Calculated properties

| crystal | space group | method | result |
|---|---|---|---|
| potassium scandium uranium telluride (K2Sc2UTe6) | C2/m, monoclinic | r2SCAN+rVV10 | m_h* (∥ a) 0.38 mₑ; m_h* along b 0.83 mₑ; m_h* (⊥ ab plane) 13 mₑ |
| CsAuCl2 | R-3m | r2SCAN+rVV10 | hole effective mass m_h* in the (001) plane 7.9 mₑ; effective mass of holes in the c direction 1.4 mₑ |
| Ba3TeO4Br2 | Amm2 | r2SCAN+rVV10 | m_h* along b 2.5 mₑ; m_h* (∥ a) 2.7 mₑ; effective mass of holes in the c direction 8.7 mₑ |
| K3Np2PuS6 | C2/m | r2SCAN+rVV10 | m_h* along b 1.2 mₑ; m_h* (∥ a) 1.9 mₑ |
| beta-LiZnPO4·H2O | - | r²SCAN | m_h* along b 8.8 mₑ; effective mass of holes in the c direction 30 mₑ; m_h* (∥ a) 48 mₑ |
| copper gallium iodide (CuGaI4) | I-4, tetragonal | r2SCAN+rVV10 | hole effective mass m_h* in the (001) plane 1.7 mₑ; effective mass of holes in the c direction 1.6 mₑ |
| C9H15NO7 | Cc, monoclinic | r2SCAN+rVV10 | effective mass of holes at 17° to the ab-plane normal 4.4 mₑ; m_h* along b 7.7 mₑ; effective mass of holes at 17° to the a-axis 21 mₑ |
| MnInAlS4 | Imma | r²SCAN | m_h* (∥ a) 0.64 mₑ; m_h* along b 0.66 mₑ |
| titanium ruthenium arsenide (Ti2Ru3As2) | R3m, rhombohedral | r²SCAN | hole effective mass m_h* in the (001) plane 0.36 mₑ; effective mass of holes in the c direction 0.87 mₑ |
| RbTlMgF6 | Imma | r²SCAN | m_h* (∥ a) 1.7 mₑ; m_h* along b 8.0 mₑ |
| SrTi(AsO4)2 | C2/m | r²SCAN | m_h* along b 1.6 mₑ; m_h at 29° to [001] 2.6 mₑ; effective mass of holes at 29° to the bc-plane normal 48 mₑ |
| Co3(AsO4)2 | P21/c | r2SCAN+U | m_h* along b 13 mₑ; effective mass of holes in a direction inclined at 23° to [10−1] 20 mₑ |
| ZnCoO(PO4) | P-1, triclinic | r2SCAN+U | m_h at 12° to [001] 2.7 mₑ; effective mass of holes at 28° to the bc-plane normal 5.0 mₑ; effective mass of holes in a direction inclined at 15° to [1−10] 7.3 mₑ |
| Ba5P8 | C2/m | r2SCAN+rVV10 | effective mass of holes at 3° to the a-axis 0.47 mₑ; effective mass of holes at 3° to the ab-plane normal 1.4 mₑ; m_h* along b 1.7 mₑ |
| sodium vanadium sulfide (NaV5S8) | Cm, monoclinic | r²SCAN | m_h* along b 1.6 mₑ; effective mass of holes in a direction inclined at 12° to [10−1] 2.5 mₑ; effective mass of holes in a direction inclined at 28° to [101] 3.0 mₑ |
| AuRu(PO4)2 | P-1 | r²SCAN | effective mass of holes at 4° to the ab-plane normal 0.87 mₑ; effective mass of holes at 9° to the bc-plane normal 9.9 mₑ; hole effective mass m_h* at 10° from [010] 13 mₑ |
| cesium tin bromide (Cs3Sn2Br7) | I4/mmm, tetragonal | r2SCAN+rVV10 | hole effective mass m_h* in the (001) plane 0.10 mₑ |
| KNdSiSe4 | P21 | r2SCAN+rVV10 | m_h* along b 0.30 mₑ; effective mass of holes at 5° to the bc-plane normal 5.8 mₑ; m_h at 5° to [001] 14 mₑ |
| C10H20Cl2N2O2Si2 | P2_1/c, monoclinic | r2SCAN+rVV10 | effective mass of holes at 6° to the a-axis 2.2 mₑ; effective mass of holes at 6° to the ab-plane normal 5.4 mₑ; m_h* along b 8.5 mₑ |
| calcium zinc nickel fluoride (CaZnNiF6) | P4_2nm, tetragonal | r2SCAN+U | hole effective mass m_h* in the (001) plane 32 mₑ; effective mass of holes in the c direction 23 mₑ |
| C11H12ClNO4 | P-1, triclinic | r2SCAN+rVV10 | effective mass of holes at 11° to the a-axis 8.9 mₑ; effective mass of holes in a direction inclined at 18° to [01−1] 31 mₑ |
| LaSF | P-6m2 | r²SCAN | hole effective mass m_h* in the (001) plane 1.5 mₑ; effective mass of holes in the c direction 1.2 mₑ |
| C9H20Cl2N2O5Pt | P-1, triclinic | r2SCAN+rVV10 | effective mass of holes at 7° to the bc-plane normal 40 mₑ |
| Fr2Pb2Ge2O7 | P-3m1 | r²SCAN | hole effective mass m_h* in the (001) plane 3.6 mₑ; effective mass of holes in the c direction 46 mₑ |
| calcium indium phosphide (CaIn2P2) | P6_3/mmc, hexagonal | r²SCAN | hole effective mass m_h* in the (001) plane 0.78 mₑ; effective mass of holes in the c direction 0.091 mₑ |
| cesium rubidium copper fluoride (Cs3RbCu2F9) | P-3m1, trigonal | r²SCAN | hole effective mass m_h* in the (001) plane 40 mₑ; effective mass of holes in the c direction 49 mₑ |
| dysprosium tin fluoride (DySnF7) | P2_1, monoclinic | r²SCAN | m_h* along b 6.7 mₑ |
| cesium cadmium bromide (Cs2CdBr4) | Pnma, orthorhombic | r2SCAN+rVV10 | m_h* along b 0.50 mₑ; effective mass of holes in the c direction 12 mₑ; m_h* (∥ a) 14 mₑ |
| calcium neptunium nitride (Ca5NpN5) | C2/m, monoclinic | r²SCAN | m_h at 15° to [001] 4.7 mₑ; m_h* along b 8.0 mₑ; effective mass of holes at 15° to the bc-plane normal 17 mₑ |
| lithium titanium nitride (Li2TiN2) | P-3m1, trigonal | r²SCAN | hole effective mass m_h* in the (001) plane 0.34 mₑ; effective mass of holes in the c direction 4.8 mₑ |
| CdGeO3 ilmenite | - | r²SCAN | hole effective mass m_h* in the (001) plane 3.6 mₑ; effective mass of holes in the c direction 2.3 mₑ |
| barium scandium gallium oxide (Ba2ScGaO5) | Imma, orthorhombic | r²SCAN | m_h* (∥ a) 0.59 mₑ; effective mass of holes in the c direction 1.4 mₑ |